molybdenum cobalt phosphide (MoCoP2) (P6_3/mmc)
functional: r2SCAN
phonon-limited resistivity at room temperature along the most conductive direction (r2SCAN): 22.42 μΩ-cm
maximum-to-minimum directional resistivity ratio from the r²SCAN functional: 1.36
phonon contribution to the resistivity at 77 K (Ziman formula, r2SCAN meta-GGA): 3.47 μΩ-cm
phonon-limited temperature coefficient of resistivity α (r2SCAN, 300 K): 0.39 % per K
Drude momentum relaxation time at room temperature calculated with r²SCAN: 9.1 fs
unscreened plasma frequency ωp from the r²SCAN functional: 4.45 eV

Ti2ZnB2 (Cmmm)
functional: r2SCAN
phonon-limited resistivity at room temperature along the most conductive direction (r2SCAN): 12.49 μΩ-cm
maximum-to-minimum directional resistivity ratio from the r²SCAN functional: 1.55
phonon contribution to the resistivity at 77 K (Ziman formula, r2SCAN meta-GGA): 0.97 μΩ-cm
phonon-limited (1/ρ)(dρ/dT) at room temperature: 0.47 % per K
Drude momentum relaxation time at room temperature calculated with r²SCAN: 24.5 fs
unscreened plasma frequency ωp from the r²SCAN functional: 3.68 eV

strontium gold silicide (SrAu2Si2) (I4/mmm)
functional: r2SCAN
phonon-limited resistivity at room temperature along the most conductive direction (r2SCAN): 12.55 μΩ-cm
maximum-to-minimum directional resistivity ratio from the r²SCAN functional: 1.57
phonon contribution to the resistivity at 77 K (Ziman formula, r2SCAN meta-GGA): 2.99 μΩ-cm
phonon-limited temperature coefficient of resistivity α (r2SCAN, 300 K): 0.362 % per K
Drude momentum relaxation time at room temperature calculated with r²SCAN: 9.1 fs
unscreened plasma frequency ωp from the r²SCAN functional: 5.70 eV

LaPdH3 (Pm-3m)
functional: r2SCAN
phonon-limited resistivity at room temperature along the most conductive direction (r2SCAN): 58.26 μΩ-cm
maximum-to-minimum directional resistivity ratio from the r²SCAN functional: 1
phonon contribution to the resistivity at 77 K (Ziman formula, r2SCAN meta-GGA): 9.92 μΩ-cm
phonon-limited (1/ρ)(dρ/dT) at room temperature: 0.441 % per K
Drude momentum relaxation time at room temperature calculated with r²SCAN: 12.2 fs
unscreened plasma frequency ωp from the r²SCAN functional: 2.62 eV

MgNiZnSi (P63mc)
functional: r2SCAN
phonon-limited resistivity at room temperature along the most conductive direction (r2SCAN): 9.74 μΩ-cm
maximum-to-minimum directional resistivity ratio from the r²SCAN functional: 4.02
electron-phonon resistivity at 77 K in the Ziman approximation: 1.63 μΩ-cm
phonon-limited temperature coefficient of resistivity α (r2SCAN, 300 K): 0.384 % per K
Drude momentum relaxation time at room temperature calculated with r²SCAN: 12.9 fs
unscreened plasma frequency ωp from the r²SCAN functional: 5.40 eV

TcIrSi2 (Fm-3m)
functional: r2SCAN
phonon-limited resistivity at room temperature along the most conductive direction (r2SCAN): 5.70 μΩ-cm
maximum-to-minimum directional resistivity ratio from the r²SCAN functional: 1
phonon contribution to the resistivity at 77 K (Ziman formula, r2SCAN meta-GGA): 0.74 μΩ-cm
phonon-limited temperature coefficient of resistivity α (r2SCAN, 300 K): 0.385 % per K
Drude scattering time τ at room temperature: 27.7 fs
unscreened plasma frequency ωp from the r²SCAN functional: 5.56 eV

barium palladium germanide (BaPdGe) (P2_13)
functional: r2SCAN
phonon-limited resistivity at room temperature along the most conductive direction (r2SCAN): 47.89 μΩ-cm
maximum-to-minimum directional resistivity ratio from the r²SCAN functional: 1
phonon contribution to the resistivity at 77 K (Ziman formula, r2SCAN meta-GGA): 9.18 μΩ-cm
phonon-limited temperature coefficient of resistivity α (r2SCAN, 300 K): 0.35 % per K
Drude scattering time τ at room temperature: 22.4 fs
unscreened plasma frequency ωp from the r²SCAN functional: 2.13 eV

HfTi2B4 (Immm)
functional: r2SCAN
phonon-limited resistivity at room temperature along the most conductive direction (r2SCAN): 8.34 μΩ-cm
maximum-to-minimum directional resistivity ratio from the r²SCAN functional: 2.56
phonon contribution to the resistivity at 77 K (Ziman formula, r2SCAN meta-GGA): 0.65 μΩ-cm
phonon-limited temperature coefficient of resistivity α (r2SCAN, 300 K): 0.487 % per K
Drude scattering time τ at room temperature: 21.7 fs
unscreened plasma frequency ωp from the r²SCAN functional: 4.12 eV

intermetallic RhCu7Be8 (Pm-3m)
functional: r2SCAN
phonon-limited resistivity at room temperature along the most conductive direction (r2SCAN): 9.78 μΩ-cm
maximum-to-minimum directional resistivity ratio from the r²SCAN functional: 1
phonon contribution to the resistivity at 77 K (Ziman formula, r2SCAN meta-GGA): 1.17 μΩ-cm
phonon-limited (1/ρ)(dρ/dT) at room temperature: 0.412 % per K
Drude momentum relaxation time at room temperature calculated with r²SCAN: 9.2 fs
unscreened plasma frequency ωp from the r²SCAN functional: 7.36 eV

L21 ScPd2Al
functional: r2SCAN
phonon-limited resistivity at room temperature along the most conductive direction (r2SCAN): 19.68 μΩ-cm

intermetallic AcGa2 (P6/mmm)
functional: r2SCAN
phonon-limited resistivity at room temperature along the most conductive direction (r2SCAN): 45.84 μΩ-cm
maximum-to-minimum directional resistivity ratio from the r²SCAN functional: 1.74
phonon contribution to the resistivity at 77 K (Ziman formula, r2SCAN meta-GGA): 11.39 μΩ-cm
phonon-limited temperature coefficient of resistivity α (r2SCAN, 300 K): 0.34 % per K
Drude momentum relaxation time at room temperature calculated with r²SCAN: 6.3 fs
unscreened plasma frequency ωp from the r²SCAN functional: 3.80 eV

calcium yttrium hydride (CaYH4) (P4/mmm)
functional: r2SCAN
phonon-limited resistivity at room temperature along the most conductive direction (r2SCAN): 25.08 μΩ-cm
maximum-to-minimum directional resistivity ratio from the r²SCAN functional: 1.21
electron-phonon resistivity at 77 K in the Ziman approximation: 3.97 μΩ-cm
phonon-limited temperature coefficient of resistivity α (r2SCAN, 300 K): 0.424 % per K
Drude momentum relaxation time at room temperature calculated with r²SCAN: 12.2 fs
unscreened plasma frequency ωp from the r²SCAN functional: 3.76 eV

Ac3GaBr3 (Pm-3m)
functional: r2SCAN
phonon-limited resistivity at room temperature along the most conductive direction (r2SCAN): 42.63 μΩ-cm

NaCa4 (P63/mmc)
functional: r2SCAN
phonon-limited resistivity at room temperature along the most conductive direction (r2SCAN): 7.33 μΩ-cm
maximum-to-minimum directional resistivity ratio from the r²SCAN functional: 1.64
phonon contribution to the resistivity at 77 K (Ziman formula, r2SCAN meta-GGA): 1.86 μΩ-cm
phonon-limited temperature coefficient of resistivity α (r2SCAN, 300 K): 0.35 % per K
Drude momentum relaxation time at room temperature calculated with r²SCAN: 35.7 fs
unscreened plasma frequency ωp from the r²SCAN functional: 3.72 eV

radium niobium oxide (RaNbO3) (Pm-3m)
functional: r2SCAN
phonon-limited resistivity at room temperature along the most conductive direction (r2SCAN): 11.86 μΩ-cm
maximum-to-minimum directional resistivity ratio from the r²SCAN functional: 1
phonon contribution to the resistivity at 77 K (Ziman formula, r2SCAN meta-GGA): 0.59 μΩ-cm
phonon-limited temperature coefficient of resistivity α (r2SCAN, 300 K): 0.49 % per K
Drude momentum relaxation time at room temperature calculated with r²SCAN: 19.9 fs
unscreened plasma frequency ωp from the r²SCAN functional: 4.55 eV

HfZr6Sn3B8 (P-6m2)
functional: r2SCAN
phonon-limited resistivity at room temperature along the most conductive direction (r2SCAN): 8.70 μΩ-cm
maximum-to-minimum directional resistivity ratio from the r²SCAN functional: 1.89
phonon contribution to the resistivity at 77 K (Ziman formula, r2SCAN meta-GGA): 1.19 μΩ-cm
phonon-limited temperature coefficient of resistivity α (r2SCAN, 300 K): 0.411 % per K
Drude momentum relaxation time at room temperature calculated with r²SCAN: 24.2 fs
unscreened plasma frequency ωp from the r²SCAN functional: 4.43 eV

intermetallic LiPt2Zn (P4/mmm)
functional: r2SCAN
phonon-limited resistivity at room temperature along the most conductive direction (r2SCAN): 4.14 μΩ-cm
maximum-to-minimum directional resistivity ratio from the r²SCAN functional: 1
phonon contribution to the resistivity at 77 K (Ziman formula, r2SCAN meta-GGA): 0.82 μΩ-cm
phonon-limited temperature coefficient of resistivity α (r2SCAN, 300 K): 0.35 % per K
Drude scattering time τ at room temperature: 25.8 fs
unscreened plasma frequency ωp from the r²SCAN functional: 6.77 eV

scandium titanium nitride (ScTi2N3) (I4/mmm)
functional: r2SCAN
phonon-limited resistivity at room temperature along the most conductive direction (r2SCAN): 29.01 μΩ-cm
maximum-to-minimum directional resistivity ratio from the r²SCAN functional: 1.02
phonon contribution to the resistivity at 77 K (Ziman formula, r2SCAN meta-GGA): 2.77 μΩ-cm
phonon-limited (1/ρ)(dρ/dT) at room temperature: 0.42 % per K
Drude momentum relaxation time at room temperature calculated with r²SCAN: 5.0 fs
unscreened plasma frequency ωp from the r²SCAN functional: 5.77 eV

palladium platinum indium silicide (PdPt4InSi) (P4/mmm)
functional: r2SCAN
phonon-limited resistivity at room temperature along the most conductive direction (r2SCAN): 8.83 μΩ-cm
maximum-to-minimum directional resistivity ratio from the r²SCAN functional: 1.28
phonon contribution to the resistivity at 77 K (Ziman formula, r2SCAN meta-GGA): 1.84 μΩ-cm
phonon-limited temperature coefficient of resistivity α (r2SCAN, 300 K): 0.35 % per K
Drude scattering time τ at room temperature: 20.3 fs
unscreened plasma frequency ωp from the r²SCAN functional: 5.03 eV

intermetallic Ir2ZnAl (Fm-3m)
functional: r2SCAN
phonon-limited resistivity at room temperature along the most conductive direction (r2SCAN): 2.67 μΩ-cm
maximum-to-minimum directional resistivity ratio from the r²SCAN functional: 1
phonon contribution to the resistivity at 77 K (Ziman formula, r2SCAN meta-GGA): 0.43 μΩ-cm
phonon-limited temperature coefficient of resistivity α (r2SCAN, 300 K): 0.36 % per K
Drude momentum relaxation time at room temperature calculated with r²SCAN: 36.8 fs
unscreened plasma frequency ωp from the r²SCAN functional: 7.06 eV

AlB2-type ThAl2
functional: r2SCAN
phonon-limited resistivity at room temperature along the most conductive direction (r2SCAN): 16.71 μΩ-cm
maximum-to-minimum directional resistivity ratio from the r²SCAN functional: 1.49
phonon contribution to the resistivity at 77 K (Ziman formula, r2SCAN meta-GGA): 2.77 μΩ-cm
phonon-limited temperature coefficient of resistivity α (r2SCAN, 300 K): 0.38 % per K
Drude scattering time τ at room temperature: 57.6 fs
unscreened plasma frequency ωp from the r²SCAN functional: 2.13 eV

intermetallic CsK2 (P6_3/mmc)
functional: r2SCAN
phonon-limited resistivity at room temperature along the most conductive direction (r2SCAN): 9.01 μΩ-cm
maximum-to-minimum directional resistivity ratio from the r²SCAN functional: 1.48
phonon contribution to the resistivity at 77 K (Ziman formula, r2SCAN meta-GGA): 2.46 μΩ-cm
phonon-limited temperature coefficient of resistivity α (r2SCAN, 300 K): 0.336 % per K
Drude momentum relaxation time at room temperature calculated with r²SCAN: 39.0 fs
unscreened plasma frequency ωp from the r²SCAN functional: 3.52 eV

Li3Pd4Pb (P4/mmm)
functional: r2SCAN
phonon-limited resistivity at room temperature along the most conductive direction (r2SCAN): 6.00 μΩ-cm
maximum-to-minimum directional resistivity ratio from the r²SCAN functional: 1.76
phonon contribution to the resistivity at 77 K (Ziman formula, r2SCAN meta-GGA): 1.63 μΩ-cm
phonon-limited temperature coefficient of resistivity α (r2SCAN, 300 K): 0.36 % per K
Drude scattering time τ at room temperature: 17.1 fs
unscreened plasma frequency ωp from the r²SCAN functional: 5.83 eV

L12 hafnium trialuminide
functional: r2SCAN
phonon-limited resistivity at room temperature along the most conductive direction (r2SCAN): 8.19 μΩ-cm
maximum-to-minimum directional resistivity ratio from the r²SCAN functional: 1
electron-phonon resistivity at 77 K in the Ziman approximation: 0.99 μΩ-cm
phonon-limited temperature coefficient of resistivity α (r2SCAN, 300 K): 0.385 % per K
Drude momentum relaxation time at room temperature calculated with r²SCAN: 11.2 fs
unscreened plasma frequency ωp from the r²SCAN functional: 7.31 eV

LaGaAl (P-6m2)
functional: r2SCAN
phonon-limited resistivity at room temperature along the most conductive direction (r2SCAN): 35.95 μΩ-cm
maximum-to-minimum directional resistivity ratio from the r²SCAN functional: 1.81
electron-phonon resistivity at 77 K in the Ziman approximation: 7.72 μΩ-cm
phonon-limited temperature coefficient of resistivity α (r2SCAN, 300 K): 0.354 % per K
Drude momentum relaxation time at room temperature calculated with r²SCAN: 8.1 fs
unscreened plasma frequency ωp from the r²SCAN functional: 3.78 eV

KSn2 (P63/mmc)
functional: r2SCAN
phonon-limited resistivity at room temperature along the most conductive direction (r2SCAN): 39.78 μΩ-cm

Li2CuP2 (I-4m2)
functional: r2SCAN
phonon-limited resistivity at room temperature along the most conductive direction (r2SCAN): 11.19 μΩ-cm
maximum-to-minimum directional resistivity ratio from the r²SCAN functional: 1.18
phonon contribution to the resistivity at 77 K (Ziman formula, r2SCAN meta-GGA): 1.47 μΩ-cm
phonon-limited temperature coefficient of resistivity α (r2SCAN, 300 K): 0.39 % per K
Drude momentum relaxation time at room temperature calculated with r²SCAN: 17.7 fs
unscreened plasma frequency ωp from the r²SCAN functional: 4.71 eV

intermetallic Ti3Ir2PdGa3 (P-62m)
functional: r2SCAN
phonon-limited resistivity at room temperature along the most conductive direction (r2SCAN): 117.13 μΩ-cm
maximum-to-minimum directional resistivity ratio from the r²SCAN functional: 1.74
phonon contribution to the resistivity at 77 K (Ziman formula, r2SCAN meta-GGA): 25.07 μΩ-cm
phonon-limited temperature coefficient of resistivity α (r2SCAN, 300 K): 0.36 % per K
Drude scattering time τ at room temperature: 12.4 fs
unscreened plasma frequency ωp from the r²SCAN functional: 1.55 eV

barium gold hydride (BaAu2H) (Imm2)
functional: r2SCAN
phonon-limited resistivity at room temperature along the most conductive direction (r2SCAN): 15.99 μΩ-cm
maximum-to-minimum directional resistivity ratio from the r²SCAN functional: 3.78
phonon contribution to the resistivity at 77 K (Ziman formula, r2SCAN meta-GGA): 4.87 μΩ-cm
phonon-limited temperature coefficient of resistivity α (r2SCAN, 300 K): 0.359 % per K
Drude momentum relaxation time at room temperature calculated with r²SCAN: 17.2 fs
unscreened plasma frequency ωp from the r²SCAN functional: 3.62 eV

NbP (niobium phosphide) (P-6m2)
functional: r2SCAN
phonon-limited resistivity at room temperature along the most conductive direction (r2SCAN): 14.54 μΩ-cm
maximum-to-minimum directional resistivity ratio from the r²SCAN functional: 2.2
phonon contribution to the resistivity at 77 K (Ziman formula, r2SCAN meta-GGA): 1.82 μΩ-cm
phonon-limited temperature coefficient of resistivity α (r2SCAN, 300 K): 0.42 % per K
Drude momentum relaxation time at room temperature calculated with r²SCAN: 44.5 fs
unscreened plasma frequency ωp from the r²SCAN functional: 2.19 eV

SrRhSi (P4/nmm)
functional: r2SCAN
phonon-limited resistivity at room temperature along the most conductive direction (r2SCAN): 16.57 μΩ-cm
maximum-to-minimum directional resistivity ratio from the r²SCAN functional: 1.36
phonon contribution to the resistivity at 77 K (Ziman formula, r2SCAN meta-GGA): 3.12 μΩ-cm
phonon-limited temperature coefficient of resistivity α (r2SCAN, 300 K): 0.37 % per K
Drude momentum relaxation time at room temperature calculated with r²SCAN: 20.1 fs
unscreened plasma frequency ωp from the r²SCAN functional: 3.48 eV

scandium bismuth arsenide (Sc2BiAs) (R-3m)
functional: r2SCAN
phonon-limited resistivity at room temperature along the most conductive direction (r2SCAN): 20.45 μΩ-cm
maximum-to-minimum directional resistivity ratio from the r²SCAN functional: 1.25
phonon contribution to the resistivity at 77 K (Ziman formula, r2SCAN meta-GGA): 2.94 μΩ-cm
phonon-limited temperature coefficient of resistivity α (r2SCAN, 300 K): 0.37 % per K
Drude momentum relaxation time at room temperature calculated with r²SCAN: 28.3 fs
unscreened plasma frequency ωp from the r²SCAN functional: 2.81 eV